Computed values

(100)-oriented dicalcium magnesium disilicate surface (No. 14), terminated by a half layer of O over Ca, from the bulk band edges by HSE06 → electron affinity 0.75 eV
(10-1)-oriented Ba3B6O11F2 surface (No. 4), terminated by O over Ba, O and B, from the bulk band edges by r2SCAN → electron affinity -0.28 eV
(102)-oriented zirconium trisulphide surface (No. 11), terminated by S over S, Zr, S, S, S and S, from the bulk band edges by HSE06 → electron affinity 4.44 eV
(001)-oriented Zn2La2O5 surface (No. 62), terminated by 2 O over 2 O, O and Zn, from the bulk band edges by r2SCAN → electron affinity 2.13 eV